Computed values

We ran r²SCAN on AuIrTi (C2/m, monoclinic) and found that its mean Bader basin volume (Ti) is 9.2 Å³, its mean Bader basin volume (Ir) is 18.4 Å³ and its mean Bader basin volume (Au) is 19.9 Å³.
We ran r²SCAN on Ga8Ir4B (I4_1/acd, tetragonal) and found that its energy of formation is -0.50 eV per atom.